Computed values

* the aqueous cleavage of the Si-N bond of Si(NH2)2F-NHSiH3 (a cluster model of silicon nitride) by water, 4 further explicit waters, in pure water, an alternative to the lowest path found, associative path: r²SCAN-D4/SMD//B3LYP-D4 (remark: this method missed its lab check; ωB97M-V's Si-N barriers are far below those from measured etch rates) maximum Gibbs energy rise from the reactants or any minimum to a later transition state at 25 °C 42.8 kJ mol⁻¹
* Rh_6/SiO2(101) (α-cristobalite, 2.4 OSiMe3 nm⁻², 2.4 OH nm⁻²), most stable configuration found, no reaction with the surface: PBEsol (remark: the same calculation in r2SCAN+rVV10 missed its lab check; may include a change of the surface itself; an atom lies within the surface; rests on an intact structure that is metastable against reacting with the surface) energy cost of dividing into two surface-bound clusters with 4 and 2 atoms 2.58 eV, energy cost of dividing into two surface-bound clusters with 3 and 3 atoms 4.35 eV
* bare Ge(001)-2×1 surface, reaction GeH4(g) → GeH3* + H* (dissociative adsorption; GeH3 goes to the Ge atom and H to the Si atom) at the two atoms of one dimer (bare Ge and bare Si), in-plane supercell area 2.56 nm²: transition-state theory on rev-vdW-DF2//r²SCAN+rVV10 (remark: r2SCAN+rVV10 missed its lab check on barriers) log10(rate/s⁻¹) per free site from the gas at 1 Torr, 300 °C 1.2, log10(rate/s⁻¹) per free site from the gas at 1 Torr, 400 °C 1.5, log10(rate/s⁻¹) per free site from the gas at 1 Torr, 500 °C 1.7, log10 k (s⁻¹) for barrier crossing from the adsorbed state, 300 °C 8.4, log10 k (s⁻¹) for barrier crossing from the adsorbed state, 400 °C 9.0, log10 k (s⁻¹) for barrier crossing from the adsorbed state, 500 °C 9.4
* (0001) surface of β-Si3N4 with 6.0 NH2 nm⁻² and 6.0 NH nm⁻², etch step (*N)2(*NH)Si(NH2) + HF(g) + NH3(g) → (*N)(*NH)SiF(NH2) + *NH + NH3(g) (HF breaking the Si-N back bond (to *N), with NH3 as the proton's relay), 1.50 nm² slab cell: RPBE//r²SCAN+rVV10 (remark: not checked against measurements) co-adsorption energy of both molecules before reaction (negative if bound) -0.65 eV
* ZrCl3⁻ + SiCl3 dissociation channel of gas-phase Zr(SiCl3)Cl3⁻: ωB97M-V//ωB97X-D3(BJ) (remark: not checked against measurements; a ground state's spin is unsure) dissociation energy (T = 0 K) 3.51 eV
* silicon monovacancy on the mixed silicon–tantalum termination of CuAl2-type Ta2Si(110), unreconstructed surface, lowest-energy termination: r2SCAN (remark: this method missed its lab check on pure metals' adatoms; its lowest form is Ta vacancy plus Ta on Si's site; this ideal face wouldn't be stable in equilibrium) energy barrier to migration parallel to [001] 0.83 eV, diffusion activation energy parallel to [001], including the defect formation energy, for the stoichiometric crystal at 300 °C 2.27 eV, ΔE_mig (∥ [001], relative to lowest metastable state on path) 0.73 eV, E_m⊥, migration barrier perpendicular to the [001] direction 1.99 eV, activation energy for diffusion perpendicular to [001] (formation + migration), stoichiometric crystal at 300 °C 3.43 eV, energy barrier for migration transverse to [001] from the lowest metastable minimum on the path 1.89 eV
* Si, chlorine interstitial (Cl_i), lowest-energy configuration for each charge state: HSE06 relaxation volume in charge state +1 with the Fermi level at the valence band maximum 20.5 Å³, relaxation volume for q = +1, E_F at the CBM 17.7 Å³, slope of defect formation energy vs. (001) biaxial tensile strain, charge state +1, Fermi level at VBM -158 meV/%, minimum ∂E_form/∂ε over orientations, uniaxial tension along [110] with lateral relaxation, charge state +1, Fermi level at E_v -150 meV/%, max. dE_f/dε over orientations (uniaxial stress ∥ [110], tensile ε > 0, q = +1, E_F = E_VBM) 3 meV/%
* interstitial O at the asymmetric 77° grain boundary (9 -5 -4 -3)/(-3 8 -5 -7) in hcp Ru, site ranked 98 of 116 from the most stable by a learned potential, 1.09 solute atoms per nm²: RPBE (remark: not checked against measurements; may depend on the cell's size) segregation energy, E_seg = E(segregated) − E(most stable site in bulk Ru) -0.20 eV
* Pd_6/β-Mo2N(001) (bare surface), lowest-energy flat-lying configuration: PBEsol shortest intracluster Pd–Pd distance 2.64 Å, nearest-neighbour distance to surface N 2.18 Å, total Bader charge of the cluster -2.03 e, cluster-projected net spin moment, Hirshfeld scheme 0.0 Bohr magnetons, E_adh (vs. isolated cluster at its as-adsorbed geometry, positive if bound) 17.84 eV
* vacuum-separated HfO2 (101) slab containing 8 cation planes and constructed from the non-centrosymmetric orthorhombic structure (space group Pca2_1), polar along c, F⁻ addition (positive face) paired with O-to-F exchange (negative face), 2 of each per cell, in-plane area 36 Å²: r²SCAN+rVV10 (remark: not checked against measurements; it may have no barrier to the lower form; only metastable; the k-mesh can miss a band edge) E_vac − E_CBM(bulk) at the positive polar face 2.48 eV, EA (bulk band edge, negative polar face) 2.01 eV
* interstitial N at the Σ3 (112)[1-10] STGB in CsCl-structured NiAl, GB solute coverage = 1.24 atoms nm⁻²: r²SCAN + Landauer transport (remark: this method missed its lab check on pure metals' clean boundaries) change in specific resistance relative to the clean grain boundary 0.188 fΩ m², area-normalized resistance 0.478 fΩ m², mean reflection coefficient for electrons 33.3 %, area-normalized Landauer conductance 0.6979 ×10¹⁵ S/m²
* amorphous InGaZnO4 of low density (4.75 g/cm³), O atom (of a hydroxyl; neighbours Zn at 2.08 Å (which has 4 O), In at 2.20 Å (5 O), In at 2.21 Å (6 O); H at 0.975 Å; 0.98 Å from the defect) at interstitial H (charge -1; as a hydroxyl; nearest metals In at 2.5 Å, Zn at 2.5 Å, In at 2.8 Å, Ga at 2.9 Å and In at 3.0 Å): LAK on r²SCAN geometries (remark: such values missed their lab check; a learned potential made the glass; metals trap two of the electrons, and in HSE06 such forms are almost never as stable as charge +1) ¹⁷O quadrupole coupling C_Q (eQV_zz/h) -6.60 MHz, asymmetry parameter of the nuclear quadrupole interaction 0.32